Task: estimate the harmonic transition-state theory on optB88-vdW//rev-vdW-DF2 result for the reaction BHBr2* → BHBr* + Br* on Mo(111) (remark: the same calculation in rev-vdW-DF2 missed its lab check on barriers; a reactant or product has no intact minimum; further bonds break past the saddle).
Answer: log10 of the forward rate constant in s⁻¹ (200 °C) 12.2, log10 of the forward rate constant in s⁻¹ (300 °C) 12.3, log10 of the forward rate constant in s⁻¹ (400 °C) 12.4 and log10 of the reaction probability per collision from the gas (300 °C) 0.0

Task: estimate the PBE0-D3(BJ) result for the gas-phase reaction SnH3(NHMe) → SnH2 + MeNH2.
Answer: magnitude of the transition state's imaginary frequency 1378 cm-1, Sn-H distance in the transition state (breaking bond) 1.772 Å, Sn-N distance in the transition state (breaking bond) 2.167 Å and N-H distance in the transition state (forming bond) 1.612 Å